crystal & system & method & remark & total electron-impact ionization cross section at 15 eV [Å²] & total electron-impact ionization cross section at 20 eV [Å²] & total electron-impact ionization cross section at 30 eV [Å²] & total electron-impact ionization cross section at 50 eV [Å²] & total electron-impact ionization cross section at 70 eV [Å²] & total electron-impact ionization cross section at 100 eV [Å²] \\
\hline
gaseous SiF3(OCH2CF3) & name: trifluoro(2,2,2-trifluoroethoxy)silane & binary-encounter-Bethe (BEB) theory on Hartree-Fock orbitals with an ωB97M-V threshold & not checked against measurements & 0.130 & 0.854 & 4.33 & 8.71 & 10.7 & 11.7 \\